With PBEsol on r2SCAN+rVV10 geometries, we obtain for a free-standing (110) film of 6 cation layers cut from tetragonal (P42/nmc) ZrO2 (indexed on a 3.6 × 3.6 × 5.2 Å cell, at -1.5% biaxial strain, bare) (remark: not checked against measurements) an energy of the corresponding bulk at the same strain with respect to unstrained monoclinic (P21/c) bulk of 89.3 meV per cation.
Calculations on a free-standing Hf$_{0.5}$Zr$_{0.5}$O$_{2}$ slab (parent phase: tetragonal P42/nmc, orientation: (001), cation layers: 6) (indexed on a 3.6 × 3.6 × 5.2 Å cell, Hf and Zr in alternate planes, at +1.5% biaxial strain, bare, held to its symmetry) with HSE06 on r2SCAN+rVV10 geometries (remark: not checked against measurements) yield an energy of the corresponding bulk at the same strain with respect to unstrained monoclinic (P21/c) bulk of 156.0 meV per cation.
Calculations on a substrate-free HfO$_{2}$ film 5 cation layers thick, cut parallel to the (111) plane of the cubic Fm-3m crystal (at -3% biaxial strain, bare, held to its symmetry) with PBEsol on r2SCAN+rVV10 geometries (remark: not checked against measurements) yield an energy of the corresponding bulk at the same strain with respect to unstrained monoclinic (P21/c) bulk of 264.1 meV per cation.